DFT results

## LiNaS2 [No. 12], (010) slab, 6.9 Å thick film
HSE06@PBE results
VBM depth below vacuum: 5.22 eV

## O6Pb2TiZr [No. 38], (010) slab, 8.0 Å thick film
BLYP results
VBM depth below vacuum: 5.03 eV

## O5Ta2 [No. 59], (010) slab, 13.0 Å thick film
GGA-PBE results
VBM depth below vacuum: 5.32 eV

## rocksalt PbTe, (001) slab, 9.7 Å thick film
LDA results
VBM depth below vacuum: 4.75 eV
experimental value: PbTe (Fm-3m): ionisation energy 5 eV (photoemission threshold)

## Mg4O5Zn [No. 139], (110) slab, 4.2 Å thick film
GGA-PBEsol results
VBM depth below vacuum: 4.89 eV

## MgGeN2 [P3m1], (11-20) surface, 8.0 Å film
GGA-PBEsol results
VBM depth below vacuum: 4.95 eV

## HfSe4Zr [No. 11], nanosheet, 2-layer
GGA-PBE results
VBM depth below vacuum: 5.55 eV

## zincblende ClCu [No. 216], (110) slab, 9.4 Å thick film
GGA-PBE results
VBM depth below vacuum: 4.63 eV